According to HSE06, O vacancy with added N near the amorphous Al₂O₃/amorphous InGa₃Zn₂O₈ interface (0.3 Å into the amorphous InGa3Zn2O8 from interface 1) (remark: one site in one model; a metastable level; the glass itself may hold the carrier; this method missed its lab check) has a transition level above valence band of amorphous InGa3Zn2O8 (+1/0) of 2.17 eV.

At the scalar-relativistic LDA level, the W + Re system (two neutral atoms in free space) (lowest electronic state found, spin-unrestricted) (remark: unlike r2SCAN's) shows a net number of unpaired spins (0.6 Å apart) of 3.

At the r2SCAN with HSE06 band edges level, an interstitial Cr atom in 3C-SiC (in the growth that favours it most, with chemical potentials relative to the elements of -0.01 eV for Cr) (remark: a lower state may be missing; an unsure finite-size correction; not checked against measurements) shows a formation energy with Fermi level at valence band top (charge +3) of 2.90 eV.

According to PBEsol + Boltzmann transport with a constant mean free path, hexagonal Hf₆PtAl₂ in P-62m, #189 (r2SCAN structure) (remark: the same calculation in r2SCAN missed its lab check; so anisotropic that a polycrystal's value can lie far from the mean) has an ordinary weak-field Hall coefficient at 295 K (negative if electron-like) (field along a) of -2.17 ×10⁻¹⁰ m³/C, an ordinary weak-field Hall coefficient at 295 K (negative if electron-like) (field along c) of 14.5 ×10⁻¹⁰ m³/C and an ordinary weak-field Hall coefficient at 295 K (negative if electron-like) (averaged over directions) of 3.40 ×10⁻¹⁰ m³/C.

At the r2SCAN with a full core hole level, an O atom (neighbours Zn at 1.98 Å (which has 4 O), Zn at 1.99 Å (5 O), In at 2.04 Å (4 O), Zn at 2.18 Å (4 O); 3.21 Å from the defect) at an O vacancy (charge +2; the missing O was bonded to 2 In and 1 Ga; nearest metals Ga at 1.9 Å, In at 2.4 Å, In at 2.6 Å, Ga at 3.5 Å and Ga at 3.5 Å) in amorphous InGaZnO4 (cooled at 270 K/ps) (1 eV broadening, energy scale calibrated to ZnO's measured peak) (remark: not checked against measurements; a learned potential made the glass) shows a peak cross-section of the O K-edge absorption (1st of 5 peaks) of 0.35 Mb, a peak cross-section of the O K-edge absorption (2nd of 5 peaks) of 0.97 Mb, a peak cross-section of the O K-edge absorption (3rd of 5 peaks) of 0.76 Mb, a peak cross-section of the O K-edge absorption (4th of 5 peaks) of 0.52 Mb and a peak cross-section of the O K-edge absorption (5th of 5 peaks) of 0.42 Mb.

At the r2SCAN ΔSCF on r2SCAN+rVV10 geometries level, a surface O atom (bonded to 3 Hf, and to Hf of the adsorbate; 0.4 Å below the adsorbate-free surface's top heavy atom) beside intact adsorbed Hf(NMe2)4 on pristine (-111) facet of m-HfO₂ (coverage 0.76 per nm²) (remark: its lab check passed, but had no case like this) shows a core-level O 1s binding energy (from the vacuum level of the adsorbate-free surface, calibrated to one measured line) of 535.31 eV, a core-level O 1s binding-energy shift (relative to the substrate's own line) of -0.18 eV, an initial-state part of the O 1s shift (relative to the substrate's own line) of -0.06 eV and a final-state (screening) part of the O 1s shift (relative to the substrate's own line) of -0.12 eV.

According to PBE0-D3(BJ)/SMD//B3LYP-D4, the wet-etch step in which NH₃ in water breaks the Si-O bond of the SiO₂ cluster model SiF₃-OSi(OH)₃ (3 further explicit waters, etchant at 1 mol/L, associative path) (remark: this method missed its lab check; the change with temperature is unreliable) has a log10 of the Eyring rate per bond in s⁻¹ (80 °C, 1 mol/L of etchant) of 2.3.

At the rev-vdW-DF2 level, the reaction Al(CH3CH(CH2)CH3)3(g) + 1/2 [NiCl2]2(g) → Ni(s) + Al(CH3CH(CH2)CH3)Cl2(g) + 2 CH3C(CH2)CH3(g) + H2(g) (remark: this method missed its lab check, putting depositions too far uphill) shows an electronic reaction energy of -1.72 eV, a reaction free energy with each gas at 1 bar (200 °C) of -3.67 eV, a reaction free energy with each gas at 1 bar (300 °C) of -4.02 eV and a reaction free energy with each gas at 1 bar (400 °C) of -4.36 eV.

At the r2SCAN-D4/SMD//B3LYP-D4 level, the aqueous-phase reaction of HF plus H₃PO₄ with the low-k SiCOH model cluster Si(CH₃)₃–OSiH₃ that breaks the Si–O bond (3 further explicit waters, etchant at 1 mol/L, its parts already together, direct path with no adduct) (remark: this method missed its lab check; the change with temperature is unreliable) shows a log10 of the Eyring rate per bond in s⁻¹ (80 °C, 1 mol/L of preassociated etchant) of -2.7 and a log10 of the Eyring rate per bond in s⁻¹ (160 °C, 1 mol/L of preassociated etchant) of -1.7.

According to harmonic transition-state theory on RPBE//rev-vdW-DF2, the reaction CH2CN* + O* → CHCN* + OH* on Co(0001) has a log10 of the forward rate constant in s⁻¹ (200 °C, per site at unit coverages) of 0.6, a log10 of the forward rate constant in s⁻¹ (300 °C, per site at unit coverages) of 2.7, a log10 of the forward rate constant in s⁻¹ (400 °C, per site at unit coverages) of 4.2 and a log10 of the backward rate constant in s⁻¹ (300 °C, per site at unit coverages) of 7.0.

At the ωB97M-V without VV10//ωB97X-D3(BJ) level, gaseous WO(NMe2)2 (name: bis(dimethylamido)oxotungsten) shows a dipole moment of 4.06 D.

At the transition-state theory on rev-vdW-DF2//r2SCAN+rVV10 level, the reaction [C2H6N]* + AlMe3 → Me* + [C2H6N]AlMe2 (AlMe3 = trimethylaluminium) at a full inhibitor layer of bis(dimethylamino)dimethylsilane (bound by SiMe2(NMe2)2 → SiC4H12N* + C2H6N*; 1.3 per nm²) on W(110) (clean surface) (1.48 nm² cell, gas at 10 Pa) (remark: not checked against measurements; from a constrained structure, not a true saddle; with estimated vibrations) shows a log10 of the rate constant of the reaction from the adsorbed state in s⁻¹ (250 °C) of 12.0 and a log10 of the reaction probability per collision (250 °C) of -0.7.

At the r2SCAN with HSE06 band edges level, substitutional Er in diamond (C) (with chemical potentials relative to the elements of 0 eV for Er and 0 eV for C) (remark: not converged with the cell's size; the guest's 4f shell is frozen; not checked against measurements) shows a formation energy with Fermi level at valence band top (charge +1) of 14.78 eV, a formation energy with Fermi level at valence band top (charge 0) of 15.97 eV, a formation energy with Fermi level at valence band top (charge -1) of 18.45 eV and a formation energy with Fermi level in mid gap of 15.80 eV.

At the ωB97M-V/SMD//B3LYP-D4 level, the aqueous cleavage of the Ti-N bond of Ti(NH2)3-NHTi(NH2)3 (a cluster model of a nitrogen-rich nitride of Ti) by H2O2 (keeping its O-O bond) (3 further explicit waters, etchant at 1 mol/L, a path on which the metal first binds the new group) (remark: this method missed its lab check; in ωB97M-V/SMD it lies below a neighboring minimum, so is no barrier from that side; includes the metal's uptake of water; the metal may hold too few waters; forms with a further bridge, which can be much lower, were left out) shows a Gibbs energy of the first transition state relative to the separated reactants (Ti-O forms and H transfer, 25 °C) of -353.2 kJ/mol.

According to RPBE//rev-vdW-DF2, the reaction CCHOH* + O* → CCHO* + OH* on the Ru(0001) surface (remark: the top lies below the separated reactants or products) has an activation barrier from the separately adsorbed reactants of 0.41 eV.

At the rev-vdW-DF2//r2SCAN+rVV10 level, AlN(10-10), with one OH on each top Al and one H on each top N, after adsorbing 8.6 HF per nm² (0.93 nm² cell) (remark: a rebuilt layer, which a real surface needn't reach; the starting surface has a lower form) shows a shift of the vacuum level from the unmodified surface (against the potential deep in the slab) of -1.76 eV.

At the LDA level, wurtzite GaN with 4.17% In on the cation sublattice (stress-free, one quasi-random Ga46In2N48 cell) (remark: not checked against measurements) shows a longitudinal sound speed along c at open circuit of 8.00 km/s.

According to transition-state theory on ωB97M-V//r2SCAN+rVV10, bis(ethylcyclopentadienyl)ruthenium adsorbed on a full inhibitor layer of ethanol (bound by EtOH + OH* → C2H5O* + H2O; 5.4 per nm²), less one molecule per cell, on amorphous Al₂O₃ with 7.2 OH per 100 Å² of surface (1.11 nm² cell) (remark: not checked against measurements; one patch of a glass that a learned potential made; the slab has a lower form; with estimated vibrations) has a Arrhenius activation energy of molecular desorption (250 °C) of 0.87 eV, a log10 of the rate constant of molecular desorption in s⁻¹ (150 °C) of 7.8, a log10 of the rate constant of molecular desorption in s⁻¹ (250 °C) of 9.9 and a log10 of the rate constant of molecular desorption in s⁻¹ (350 °C) of 11.2.

At the ωB97M-V//ωB97X-D3(BJ) level, gaseous Cu(OAc) (name: (acetato)copper) shows a Cu 4s share of the extra electron's orbital in the rearranged anion of 76 %, a O 2p share of the extra electron's orbital in the rearranged anion of 6 %, a share of the extra electron's orbital in the rearranged anion that lies outside the free atoms' occupied shells of 12 % and a root-mean-square radius of the extra electron's orbital in the rearranged anion of 2.1 Å.

According to ωB97M-V/SMD//B3LYP-D4 with 12 explicit outer waters, aqueous [WO2(C2H3O2)(OH)3]²⁻ (octahedral, singlet, ligand bound by 1 carboxyl O; ligand, in any protonation state: acetate) has a total intrinsic atomic orbital charge on the outer waters of -0.58 e.

At the PBEsol ΔSCF on r2SCAN geometries level, an O atom (bonded to 3 Hf at 2.04 to 2.23 Å; 5.2 Å into the amorphous HfO2 from the electrode's outer plane) in a stack of amorphous HfO₂ film between (0001)-oriented ruthenium electrodes (remark: atoms' shifts narrowly missed their lab check; one small model of the interface; the stack has a lower, rebuilt form; the oxide's binding energies are probably too high) shows a core-level O 1s binding energy (from the Fermi level, calibrated to one measured line) of 530.18 eV.

According to PBEsol, β-IrSn₄ (r2SCAN structure) has a product ρλ of resistivity and mean free path (constant mean free path, along a) of 21.1 ×10⁻¹⁶ Ω m², a product ρλ of resistivity and mean free path (constant mean free path, along c) of 26.3 ×10⁻¹⁶ Ω m² and a product ρλ of resistivity and mean free path (constant mean free path, from the conductivity's mean over directions) of 22.6 ×10⁻¹⁶ Ω m².

According to LC-ωPBE-D3(BJ)/SMD//B3LYP-D4, the aqueous cleavage of the Si-Si bond of Si(SiH3)(NH2)(OH)-SiH3 (a cluster model of silicon with nitrogen) by OH⁻ (3 further explicit waters, etchant at 1 mol/L, associative path) (remark: this method missed its lab check) has a Gibbs energy of the reactant complex relative to the separated reactants (25 °C) of -3.0 kJ/mol, a Gibbs energy of the first transition state relative to the separated reactants (Si-O forms, 25 °C) of 47.6 kJ/mol, a Gibbs energy of the first intermediate relative to the separated reactants (adduct, 25 °C) of 23.6 kJ/mol, a Gibbs energy of the second transition state relative to the separated reactants (Si-Si breaks, 25 °C) of 33.4 kJ/mol, a Gibbs energy of the second intermediate relative to the separated reactants (with the bond broken and a new group on the center, 25 °C) of 7.0 kJ/mol and a Gibbs energy of the third transition state relative to the separated reactants (H transfer, 25 °C) of 11.0 kJ/mol.

According to ωB97M-V//r2SCAN+rVV10, the reaction Co* + Cl* + CH3OH(g) → Co(OCH3)* + HCl(g) at a top Co atom (originally bonded to 5 Cl) on (10-14) CoCl₂ (1.49 nm² cell) (remark: not checked against measurements; its electronic state is in doubt) has a reaction energy of the ligand's uptake of 0.38 eV.